DFT results

We ran rev-vdW-DF2//r²SCAN+rVV10 on the reaction GaCl3(g) → GaCl2* + Cl* (dissociative adsorption; GaCl2 goes to the As atom and Cl to the Ga atom) at two bonded surface atoms (bare Ga and bare As) on clean (110)-oriented GaAs surface (1.35 nm² cell) (remark: not checked against measurements) and found that its E_ads before reaction (negative = bound) is -2.00 eV and its reaction energy with the separated reactants as the zero of energy, to the product is -1.56 eV.
When Hf on Zr's site next to a vacancy of O in monoclinic ZrO2 (P21/c) (charge +2, on the O site with 3 Zr at 2.05 to 2.16 Å, atom: Hf with 6 O at 2.02 to 2.14 Å, part of the defect) is calculated with r2SCAN, the Hf Bader charge q (ground state) is 2.61 e.
We ran r2SCAN on a Ga atom (bonded to 4 O; 2.52 Å from the defect) at an O vacancy holding one H (charge +1; as H on metal; the missing O was bonded to 2 Ga and 1 Zn; nearest metals Ga at 1.7 Å, Zn at 2.0 Å, Ga at 2.5 Å, Zn at 2.9 Å and Ga at 3.1 Å) in amorphous Ga-Zn-O with Ga:Zn = 2:1 (remark: such values missed their lab check; a learned potential made the glass; includes a lasting rearrangement of the glass) and found that its ⁷¹Ga quadrupole coupling constant (C_Q) is 25.0 MHz and its EFG tensor asymmetry is 0.72.
When Al on Mg's site next to Sc on Mg's site in MgO (Fm-3m) (charge +1, spin 1/2, about C2v symmetry, nucleus: O with 5 Mg at 2.03 to 2.12 Å and 1 Sc at 2.20 Å, 2.2 Å from the atom with the most spin, mean of 2 alike) is calculated with DD-PBE0 on HSE06 geometries, the isotropic part of the ¹⁷O hyperfine tensor is -6.49 MHz, the A_dip(¹⁷O) (A∥ = A_iso + 2A_dip) is -4.76 MHz, the ¹⁷O quadrupolar coupling constant C_Q is -0.65 MHz and the site spin magnetisation (Voronoi-cell integration) is 0.043 electrons.
We ran r²SCAN+rVV10 on a Si atom (in C6H16NSi; bonded to 2 H and N, and to F of the surface) of reacted SiH3(NiPr2) (split into C6H16FNSi (with F from the slab, with no bond to the surface) and H (on Si)) on fluorine-passivated Si(100)-2×1 surface with a single F on every dimer atom (coverage 0.85 per nm²) (remark: other products may be lower) and found that its Si–H bond length is 1.47 Å, its Si–N bond length is 1.70 Å, its Si(adsorbate)-F(surface) bond distance is 1.63 Å and its Δz above the uppermost heavy atom of the adsorbate-free surface is 1.6 Å.
We ran rev-vdW-DF2 on (CH3)2NNH2 adsorbed on Ir(111) precovered with hexafluoroacetylacetonate at 1.9 per nm² (1.61 nm² cell, hfac: hexafluoroacetylacetonate) (remark: this method missed its lab check on clean surfaces; the clean surface's cell may differ in width) and found that its change in adsorption energy relative to the clean surface (positive = weaker binding) is -0.35 eV.
When the band of the Co-S stretch of S bonded to C and three Co (mixed with the skeletal bend at S bonded to C and three Co; skeletal bend at Co bonded to 9 Co and S; the higher in wavenumber of 2 such; one mode per cell) at the reacting site after the step EtSH → SEt* + H* (EtSH dissociates at a bond to H) on adsorbate-free Co(0001) (0.8 nm² cell) is calculated with PBEsol (remark: not checked against measurements; the product may have lower forms), the IR intensity per cell with the field normal to the surface is 0.0 km/mol.
When diffusion of the pair of substitutional P and a vacancy on Al sites in bulk CsCl-type IrAl is calculated with PBEsol (remark: not checked against measurements), the diffusion barrier is 2.56 eV.